Compound & Symmetry & Case & Method & Single-atom spring constant k$_{max}$ along the stiffest direction with all other atoms clamped [eV/Å²] & Second-largest eigenvalue of the single-atom Hessian (all other atoms frozen) [eV/Å²] & Self-force constant along the softest principal axis with the rest of the lattice frozen [eV/Å²] \\
\hline
3C-SiC & F-43m & interstitial Si, 3C polytype, charge 0, C2v symmetry, atom: the defect's Si, with 3 C and 4 Si as neighbours & r2SCAN & 42.3 & 22.1 & 12.5 \\
wurtzite AlN & P63mc & C on N's site next to Hf on Al's site, charge 0, C3v symmetry, atom: the defect's C, with 3 Al and 1 Hf as neighbours & r2SCAN & 26.3 & 23.7 & 23.6 \\